Calculated properties

* ordered Rb0.5K0.5NbO3 [P4/mmm], +1.6% [001] uniaxial strain, lateral dimensions fixed: SevenNet-l3i5 (machine-learned potential) strain energy 3.810 meV/atom, longitudinal stress in uniaxial tension (+) or compression (−) 5.483 GPa
* Sr3HfTi2O9 [P4/mmm], (100) plane strained biaxially by -0.5%: SevenNet-0 (machine-learned potential) strain energy 0.715 meV/atom, average in-plane stress (tensile positive) -1.788 GPa
* BaSrMn2O6 [P63/mmc], +2% biaxial strain in the (0001) plane: DFT (PBEsol) (remark: not the ground state) highest spin magnetic moment among all atomic sites 2.649 μ_B, strain energy 7.786 meV/atom, average in-plane stress (tensile positive) 5.186 GPa
* Ti5CN4 [I4/m], using the Hf5CN4 cell parameters: r2SCAN meta-GGA mean nearest-neighbour (NN) spacing 2.163 angstrom, avg. NN distance at the Ti site (6 neighbors) 2.271 angstrom
* HfZrTi2O8 [C2/m]: DFT (PBEsol) calculated band-gap energy 2.08 eV
* GaN, (0001) plane strained biaxially by +1%: DFT (PBEsol) frequency of the lowest Γ-point optical mode (negative values denote imaginary frequencies) 139.5 cm-1, orientationally averaged electronic relative permittivity ε_r,∞ 5.931, zero-frequency electronic refractive index (directional average) 2.435 [observed: unstrained GaN (hexagonal, P63mc): electronic permittivity 5.35 (298 K); unstrained GaN (wurtzite, P63mc): refractive index 2.3 (300 K)]
* ordered Ge0.5Sn0.5O [P4mm]: vdW-DF2 volume 19.7 Å^3/atom
* ZrVTi2Si4 [Pmm2]: DFT (PBE) DOS within ~0.2 eV of E_F 0.574 states/eV per atom
* chalcopyrite ZnSiAs2 [I-42d]: DFT (PBEsol) hole conductivity effective mass (directional harmonic mean) 0.151 m₀
* MnRhGe [P-62m]: r2SCAN meta-GGA net spin moment 1.34 μB/atom
* Fe2Pt3Co3 [P4mm]: PET-OMat-S (machine-learned potential) shear modulus (VRH average) 87.48 GPa, Hill Young's modulus E_H 219.4 GPa, c11 220.8 GPa, c12 107.4 GPa, c13 116.8 GPa, c33 215.7 GPa
* YMn2O4 [C2/c]: SevenNet-0 (machine-learned potential) (remark: not the ground state) frequency of the lowest Γ-point optical mode (negative values denote imaginary frequencies) 73.30 cm-1